* GaAl7N8 (Cm), interstitial Cr, an ordered alloy, with the pure elements as reservoirs: r2SCAN with HSE06 band edges (remark: a lower state may be missing; an unsure finite-size correction; not checked against measurements) formation energy ΔE_f with the Fermi level at the center of the bandgap 6.13 eV, equilibrium charge state for a mid-gap Fermi level 2 e
* 4H-SiC, Ni substituting for Si, 2b site, 4 C neighbours, mean distance 1.89 Å, μ_i = μ_i(elemental phase): r2SCAN with HSE06 band edges (remark: not checked against measurements) formation energy ΔE_f with the Fermi level at the center of the bandgap 4.07 eV, equilibrium charge state for a mid-gap Fermi level -1 e
* orthorhombic GeSe, Ru interstitial, each chemical potential set to the energy per atom of the pure element: r2SCAN+rVV10 with HSE06 band edges (remark: a lower state may be missing; not checked against measurements) formation energy ΔE_f with the Fermi level at the center of the bandgap 1.30 eV, equilibrium charge state for a mid-gap Fermi level 0.00 e
* YAl3N4 (Cm), Zr substituting for Al, chemically ordered alloy, 2a site, 4 N neighbors, mean bond length 1.95 Å, elemental reservoirs: rev-vdW-DF2 with HSE06 band edges (remark: not checked against measurements) formation energy ΔE_f with the Fermi level at the center of the bandgap -0.74 eV, equilibrium charge state for a mid-gap Fermi level 1 e
* ordered Ge0.25Si0.75 (P-4m2), Re substituting for Si, at the 1c position of the ordered alloy, a site surrounded by 4 Si at 2.36 Å on average, with chemical potentials set to their elemental values: HSE06 (remark: a hybrid suits this metal reservoir poorly; not checked against measurements) formation energy ΔE_f with the Fermi level at the center of the bandgap 2.76 eV, equilibrium charge state for a mid-gap Fermi level -1 e, E_f(q = 0, E_F = E_VBM) 2.90 eV, E_f(q = -1, E_F = E_VBM) 3.22 eV
* rhombohedral BaTiO3 (R3m), H interstitial, each chemical potential set to the energy per atom of the pure element: HSE06 (remark: a lower state may be missing; not checked against measurements) formation energy ΔE_f with the Fermi level at the center of the bandgap -0.24 eV, equilibrium charge state for a mid-gap Fermi level 1 e, E_f(q = +1, E_F = E_VBM) -2.39 eV, E_f(q = 0, E_F = E_VBM) 1.15 eV
* ordered Sc0.125Al0.875N (Cm), P substituting for Al, chemically ordered alloy, 2a site, 4 N neighbors, mean bond length 1.91 Å, elemental reservoirs: r2SCAN with HSE06 band edges (remark: not checked against measurements) formation energy ΔE_f with the Fermi level at the center of the bandgap 3.05 eV, equilibrium charge state for a mid-gap Fermi level 2 e
* zinc blende GaAs (F-43m), Fe substituting for Ga, each chemical potential set to the energy per atom of the pure element: HSE06 (remark: a hybrid suits this metal reservoir poorly; not checked against measurements) formation energy ΔE_f with the Fermi level at the center of the bandgap 1.02 eV, equilibrium charge state for a mid-gap Fermi level -1 e, E_f(q = 0, E_F = E_VBM) 1.33 eV, E_f(q = -1, E_F = E_VBM) 1.70 eV